DFT results

Task: estimate the r2SCAN+rVV10 result for the etch step (*Si)2(*SiH)SiF + HCl(g) → (*Si)2SiClF + *SiH2 (HCl breaking the Si-Si dimer bond) on Si(100)-(2×1), with one H on each dimer atom (1.18 nm² cell).
Answer: d_Si-Cl (new bond, product) 2.06 Å and d_Si-H (new bond, product) 1.48 Å

Task: estimate the CCSD(T)//ωB97X-D3(BJ) result for dissociative electron capture by gaseous IrHF to give IrH⁻ and atomic fluorine (remark: not checked against measurements; a ground state's spin is unsure).
Answer: thermochemical threshold Eth(0 K) 2.49 eV

Task: estimate the DFT-LDA result for Mg/Ta co-substituted wurtzite AlN with cation-site fractions of 25% Mg and 12.5% Ta ((0001) film at -1% biaxial strain, one quasi-random Al30Mg12Ta6N48 cell) (remark: not checked against measurements).
Answer: longitudinal bulk acoustic wave velocity along the c axis, open circuit 7.94 km s⁻¹

Q: What does r2SCAN on PBEsol geometries give for Bi on W's site at the 1/2⟨111⟩ screw dislocation in W [Im-3m] (Burgers vector 1/2⟨111⟩, line along ⟨111⟩, one defect per 8.2 Å of line) (remark: this method missed its lab check)?
A: The binding energy to the dislocation (positive = attractive) is 1.23 eV.

Task: estimate the optB88-vdW//rev-vdW-DF2 result for the reaction Ir(Cp)* + O* → Ir(cyclo[CCHCHCHCH])* + OH* on Ir(211) (remark: this method puts whole depositions too far uphill).
Answer: reaction energy at infinite separation of the adsorbed species 0.19 eV

Task: estimate the PBE0-D3(BJ) on r2SCAN+rVV10 geometries result for the reaction Si-N + HF → Si-F + H-N of one molecule with one Si-N bond in amorphous silicon nitride with excess silicon and 13 at.% incorporated H (SiN:H, simulated as Si52N56H16) (at one 1.79 Å bond picked for a low product, with the attacked Si bonded to 3 N and 1 Si, and the leaving N to 3 Si at angles of 111° and 128° to the bond) (remark: the glass is a bond-switching model; the highest of 2 saddles).
Answer: calculated zone-centre energy gap of the cell at the reaction's saddle point 4.11 eV

Q: What does PBE0-D3(BJ) give for the gas-phase reaction TiMe4 + NH3 → TiMe3(NH2) + CH4 (remark: not checked against measurements; the barrier from the reactants' complex may be much higher)?
A: The single-step enthalpy of the transition state relative to separated reactants at 298 K is 45.0 kJ/mol and the entropy of the transition state relative to the separated reactants at 298 K and 1 bar, single step is -148 J/(mol K).

Q: What does r2SCAN-D4//rev-vdW-DF2 give for solid C8H12Si (SMILES C=C[Si](C=C)(C=C)C=C) (molecular crystal, space group Pbca, 8 formula units per primitive cell) (remark: the same calculation in rev-vdW-DF2 missed its lab check on differences between like compounds; melting and decomposition are ignored)?
A: The log10 VP (Pa, -75 °C) is -0.5, the log10 VP (Pa, -25 °C) is 2.8, the log10 VP (Pa, 25 °C) is 5.0 and the temperature at which the vapour pressure of the solid reaches 1 Torr is 235 K.

Task: estimate the HSE06 on r2SCAN geometries result for an In atom (neighbours O at 2.10, 2.10, 2.10, 2.15 and 2.27 Å; nearest metal Ga at 2.98 Å; 4.73 Å from the defect) at an O vacancy (charge +1; the missing O was bonded to 1 In and 2 Ga; nearest metals In at 2.1 Å, Ga at 2.1 Å, Ga at 2.8 Å, Ga at 3.2 Å and Ga at 3.3 Å) in a-In–Ga–Zn–O with cation ratio In:Ga:Zn = 1:3:2 (remark: a learned potential made the glass; it may ionize in a larger cell; this form is never the stable one in HSE06).
Answer: s-like net spin within the atom's PAW radius 0.009 electrons, p-electron spin moment of the atom within its PAW sphere 0.003 electrons and d-orbital spin population in the atom's PAW sphere 0.001 electrons

Task: estimate the rev-vdW-DF2 result for SiIOC(CH3)(CHC(CH3)(O)) adsorbed on Si-terminated MnP-type RhSi(011) (axes b < a < c).
Answer: O–Si bond length in the adsorbate 1.65 Å and Si–I bond length in the adsorbate 2.59 Å

Task: estimate the r2SCAN+rVV10 on r2SCAN geometries result for an Sn atom inserted into amorphous AlN (mean over cells' lowest sites) (remark: not checked against measurements; a learned potential made the glass; a charge between them is left out, as it didn't stay on the guest).
Answer: (+4/+2) level relative to the valence band maximum 0.28 eV

Q: What does LC-ωPBE + transition-state theory with a kT/h prefactor give for a Si3≡C• dangling bond near the Al2O3/4H-SiC(0001) interface (1.0 Å into the 4H-SiC from interface 2, the C face, (000-1), of 4H-SiC against Al2O3, total charge 0, reaction: among the atoms of C• + H2, a step that breaks C-H and Al-H and forms C-H, Al-H and Al-H) (remark: one path at one site in one model; a more direct path may be much lower; the dangling bond's spin starts on another atom; an end point may not be fully relaxed; more than one step, with one saddle converged; the same calculation in HSE06 missed its lab check)?
A: The log10 of the ZPE-corrected reverse rate constant in s⁻¹ at 125 °C is 5.3 and the log10 of the ZPE-corrected reverse rate constant in s⁻¹ at 400 °C is 8.6.

Task: estimate the RPBE on rescaled rev-vdW-DF2 geometries result for O_Ni in NiSi(111) (Ni/Si-terminated, site depth 0.5 Å) (axes b < a < c, O relaxes off the site) (remark: the same calculation in rev-vdW-DF2 missed its lab check on pure metals; reference state: a whole plane shifted sideways, so it may depend on the slab's size).
Answer: E_seg (vs. equivalent site 4.0 Å deep, negative when this site is preferred) -1.92 eV

Q: What does r2SCAN+rVV10 give for a free-standing (101) film of 6 cation layers cut from tetragonal (P42/nmc) HfO2 (indexed on a 3.6 × 3.6 × 5.2 Å cell, bare, doped with 2 Sc for Hf and 1 O vacancy per 45 Å² cell, dopants in the second cation layer) (remark: not checked against measurements; the doped film is only metastable; the k-mesh can miss a band edge)?
A: The ionization energy of the surface near the dopants is 6.23 eV, the ionisation potential of the surface furthest from the dopants is 7.16 eV, the electron affinity χ on the dopant side is 1.79 eV, the electron affinity (EA) at the face farther from the dopants is 2.71 eV and the calculated energy band gap (counting any surface states) is 4.44 eV.

Q: What does HSE06 on r2SCAN+rVV10 geometries give for the (010) 180° domain wall in orthorhombic Pca21 Hf0.5Zr0.5O2 (with the tetragonal pattern reversed and the polar layers in register, which is locally Pbca, cations ordered in planes that alternate along a) (remark: not checked against measurements)?
A: The calculated energy band gap (of a single domain, on the supercell's k-mesh) is 5.74 eV, the calculated energy band gap (with the walls, on the supercell's k-mesh) is 5.63 eV, the upward shift of the valence band top from its single-domain position is -0.01 eV and the conduction band edge energy referenced to the single-domain conduction band edge is -0.12 eV.

Task: estimate the r2SCAN on HSE06 geometries result for lithium at the zinc position next to fluorine at the oxygen position in GaInO4Zn [P2/m] (Ga and Zn ordered in rows, charge +2, spin 1, on the O site with 3 In and 1 Zn at a mean 2.12 Å, about C1 symmetry, nucleus: Zn with 4 O at 1.93 to 1.99 Å, 2.55 Å from the atom with the most spin).
Answer: ⁶⁷Zn electric quadrupole coupling e²qQ/h -6.01 MHz and ∫(ρ↑ − ρ↓) dV over the atom's Voronoi cell 0.022 electrons

Q: What does binary-encounter-Bethe (BEB) theory on Hartree-Fock orbitals with an ωB97M-V threshold give for gaseous SnCl3(O2CH) (name: trichloro(formato)tin) (remark: not checked against measurements)?
A: The total electron-impact ionization cross section Q_ion(12 eV) is 0.0296 Å², the total electron-impact ionization cross section Q_ion(15 eV) is 1.18 Å², the total electron-impact ionization cross section Q_ion(20 eV) is 4.64 Å², the total electron-impact ionization cross section Q_ion(30 eV) is 9.83 Å², the total electron-impact ionization cross section Q_ion(50 eV) is 14.4 Å² and the total electron-impact ionization cross section Q_ion(70 eV) is 15.6 Å².

Task: estimate the r2SCAN+rVV10 result for PH3 adsorbed on amorphous Si3N4 (NH2: 4.3 nm⁻², NH: 4.3 nm⁻²) (coverage 0.86 per nm², intact) (remark: one small patch, and a learned potential made the glass; the surface is metastable, as it has a lower form).
Answer: minimum nonbonded P(ads)···N(surf) distance 3.05 Å and maximum change in P–H bond length upon adsorption 0.012 Å

Task: estimate the transition-state theory on optB88-vdW//r2SCAN+rVV10 result for the reaction Ru(PhEt)(Et-chd) → Ru(PhEt)* + Et-chd (Ru(PhEt)(Et-chd) = (1-ethyl-1,4-cyclohexadiene)(ethylbenzene)ruthenium) at a full inhibitor layer of bis(dimethylamino)dimethylsilane (bound by SiMe2(NMe2)2 + H* → SiC4H12N* + C2H7N; 2.1 per nm²) on a-SiO2 with a surface OH coverage of 4.1 per nm² (1.45 nm² cell, gas at 10 Pa) (remark: not checked against measurements; a spectator ligand has slipped on or left its metal; from a constrained structure, not a true saddle; one patch of a glass that a learned potential made; other bonds change too; the slab has a lower form; the true top may be higher; with estimated vibrations).
Answer: log10 of the net rate per site in s⁻¹ at 150 °C, for this reaction in the absence of competing ones -23.4, log10 of the net rate per site in s⁻¹ at 250 °C, for this reaction in the absence of competing ones -19.4 and log10 of the net rate per site in s⁻¹ at 350 °C, for this reaction in the absence of competing ones -16.6

Task: estimate the HSEsol result for yttrium at the lanthanum position in hexagonal La2O3 (in its lowest form at each charge) (remark: not checked against measurements).
Answer: relaxation volume ΔV_rel of the -1 charge state, Fermi energy at the valence band edge -4.4 Å^3 and defect relaxation volume in charge state -1 at EF = E_CBM -4.5 Å^3

Task: estimate the ωB97X-D3(BJ) result for an intermediate complex in the ligand exchange Ta(CH3)3Cl2 + BH3 → TaH(CH3)3Cl + BH2Cl in the gas phase (singlet, with both the old and the new bonds).
Answer: distance between the Ta and Cl atoms whose bond is broken in the reaction 2.69 Å, bond order (Mayer) of the Ta–Cl bond broken on going from reactants to products 0.35, distance between the B and H atoms whose bond is broken in the reaction 1.26 Å, bond order (Mayer) of the B–H bond broken on going from reactants to products 0.66, Ta–H distance (bond formed in the reaction) 2.03 Å and Mayer bond order for the tantalum–hydrogen bond established in the course of the reaction 0.28

Q: What does HSE06 hybrid DFT give for interstitial O in amorphous In-Ga-Zn-O with an In:Ga:Zn atomic ratio of 1:1:2 (at a site where it rests at charge 0 as a peroxide ion, with O bonded to Ga at 1.94 Å, Zn at 1.98 Å, Zn at 2.24 Å, and O bonded to Zn at 2.09 Å, Zn at 2.22 Å) (remark: a learned potential made the glass; not checked against measurements, and a related check on crystals missed; one site in one model)?
A: The (0/−2) level relative to the valence band maximum is 1.36 eV.

Q: What does r2SCAN-D4//ωB97X-D3(BJ) give for the process LuOF(g) + e⁻ → LuF(g) + O⁺(g) + 2e⁻ (remark: not checked against measurements)?
A: The thermochemical threshold Eth(0 K) is 19.35 eV.

Task: estimate the ωB97M-V/SMD//B3LYP-D4 with 12 explicit outer waters and a learned potential's vibrations result for the aqueous conversion of [Ge(C3H3O4)(OH)3(H2O)] (trigonal bipyramidal, singlet, ligand bound by 1 carboxyl O, protonated at carboxyl O) to [Ge(C3H3O4)(OH)3] (tetrahedral, singlet, ligand bound by 1 carboxyl O, protonated at carboxyl O) (balanced by liquid water; ligand, in any protonation state: malonate) (remark: not checked against measurements; unsure by about 10 kJ/mol).
Answer: ΔG° at 25 °C 26.0 kJ/mol

Q: What does RPBE give for P at the Mo/α-Al2O3 coincidence phase boundary, (110) plane of Mo against the Al-terminated (0001) plane of α-Al2O3 (one solute atom per 0.77 nm², matched at 11:4 surface cells, rotated by 7.1°, Al2O3 strained by 2.4% and -3.9%) (remark: not checked against measurements; an idealized interface, with no sites tried inside the Al2O3; the cell's two interfaces act on each other across the thin layer)?
A: The solute segregation energy to the lowest-energy site from a substitutional site in bulk Mo (negative if bound) is -1.23 eV.

Q: What does DFT-LDA give for polar orthorhombic HfO2 whose cation sites are 6.25% La and 3.12% Si, with 1.56% of the O sites vacant to compensate (stress-free, one quasi-random Hf29La2SiO63 cell) (remark: not checked against measurements; a more distorted form of the stress-free polar phase is lower)?
A: The Hill average of the bulk modulus, KH is 222 GPa and the GH is 99 GPa.

Q: What does PBE0-D3(BJ)//ωB97X-D3(BJ) give for dissociative electron capture by gaseous CH2Br2 to give CH2Br + Br⁻ (remark: not checked against measurements)?
A: The thermochemical threshold Eth(0 K) is -0.55 eV.

Q: What does DD-PBE0 give for O interstitial in an amorphous In-Ga mixed oxide (In:Ga = 1:5 by moles of metal) (at a site where it rests at charge 0 as a peroxide ion, with O bonded to Ga at 1.88 Å, In at 2.13 Å, and O bonded to Ga at 1.86 Å) (remark: a learned potential made the glass; not checked against measurements, and a related check on crystals missed; a single hole may be bound too weakly; one site in one model; includes a lasting rearrangement of the glass)?
A: The defect correlation energy U_eff is -0.78 eV.

Q: What does r2SCAN meta-GGA give for silicon at the nitrogen position in wurtzite AlN [P63mc] (net spin 2 μB at charge +1 and 1 μB at charge 0) (remark: from an extrapolated curve; such barriers missed their lab check, and real ones can be far lower)?
A: The classical barrier to electron trapping by the defect in charge state +1, from configuration-coordinate curves is 2.40 eV and the classical hole capture barrier at charge 0 from the configuration coordinate diagram is 0.49 eV.

Q: What does HSE06+D3(BJ)//r2SCAN+rVV10 give for a single Ta adatom on bare wurtzite ZnO(10-10) (including any reaction with the surface) (remark: the same calculation in r2SCAN+rVV10 missed its lab check; it reacts with the surface, and a lower structure may well be missing)?
A: The atomic binding energy to the surface, referenced to the atom in vacuum (positive if bound) is 7.40 eV.

Q: What does r2SCAN meta-GGA give for C on O's site next to Ge on In's site in bixbyite In2O3 [Ia-3] (charge +3, C1 symmetry, local vibrational mode: the 3rd highest of 4) (remark: its lab check passed, but had no case like this)?
A: The ω_harm is 839 cm-1 and the harmonic vibrational wavenumber after ¹²C → ¹³C isotopic substitution of the defect's C is 833 cm-1.

Q: What does RPBE//r2SCAN+rVV10 give for the reaction Hf(NEtMe)4 → Hf(NEtMe)3* + NEtMe* (dissociative adsorption) on m-ZrO2(-111) (clean) (1.33 nm² cell) (remark: not checked against measurements)?
A: The reaction energy relative to the separated reactants is 1.14 eV and the reaction energy ΔE, separated reactants → product, at the most favorable site found is 0.22 eV.